the reaction MoCl4* + SiH3* → MoCl3* + SiH3Cl* on tetragonal MoSi2(110) with a mixed Mo/Si termination was studied in harmonic transition-state theory on optB88-vdW//rev-vdW-DF2 (remark: the same calculation in rev-vdW-DF2 missed its lab check on barriers), where its log10 of the forward reaction rate per site in s⁻¹ at unit coverages and 200 °C equals 5.1, its log10 of the forward reaction rate per site in s⁻¹ at unit coverages and 300 °C equals 6.6, its log10 of the forward reaction rate per site in s⁻¹ at unit coverages and 400 °C equals 7.6 and its common logarithm of the rate constant of the back reaction in s⁻¹ per site, at 300 °C and unit coverages equals 10.0. P on Si's site with added H near the interface of nitrided SiO2 on 4H-SiC(11-20) (2.2 Å into the 4H-SiC from interface 1) was studied in hybrid DFT (HSE06) (remark: one site in one model; a metastable level; its depth differs with its charge; this method missed its lab check), where its +2/+1 CTL referenced to the 4H-SiC VBM equals 2.64 eV and its +1/0 CTL referenced to the 4H-SiC VBM equals 1.79 eV.